First-principles data

| Formula | System | Method | Remark | Vibrational frequency below which modes carry 50% of the phonon heat flux [THz] | Cutoff phonon mean free path for 50% accumulation of κ_lat [nm] |
|---|---|---|---|---|---|
| AlN | Ge_Al center, defects of charge -1 at 1×10²⁰ cm⁻³, 300 K, single-mode relaxation time approximation, no scattering by free electrons or holes | PBEsol (partly with r2SCAN force constants) + T-matrix and Boltzmann transport | the same calculation in r2SCAN missed its lab check on dopants that give free carriers; the defect's scattering is probably a little low | 5.9 | 54 |
| InP | Te_P center, defects of charge +1 at 1×10²⁰ cm⁻³, 300 K, single-mode relaxation time approximation, no scattering by free electrons or holes | r2SCAN + T-matrix and Boltzmann transport | this method missed its lab check on dopants that give free carriers; the defect's scattering is probably a little low | 1.2 | 240 |